First-principles data

CoCu (P3m1) / MEAM (force field) / relative energy E_rel (reference: P63/mmc ordering): -56.28 meV atom⁻¹
RhCo (P3m1), P3m1-ordered, unlike-pair fraction 38% / WC (remark: doubtful: it includes the strain energy of another functional's geometry) / relative energy E_rel (reference: P63/mmc ordering): -4.835 meV atom⁻¹
NaLiS2 (P-3m1) / DFT (PBE) (remark: doubtful: it includes the strain energy of another functional's geometry) / relative energy E_rel (reference: P63/mmc ordering): 36.75 meV atom⁻¹
LiNbO2 (P-6m2) / DFT (PBEsol) (remark: doubtful: it includes the strain energy of another functional's geometry) / relative energy E_rel (reference: P63/mmc ordering): 566.8 meV atom⁻¹